DFT results

## IrAlSi (Amm2)
DFT (r2SCAN) results
interband ε2 (3 eV): 11
interband ε2 (5 eV): 12

## VMoNiIr (Pmmm, orthorhombic)
DFT (r2SCAN) results
interband ε2 (3 eV): 27
interband ε2 (5 eV): 9.9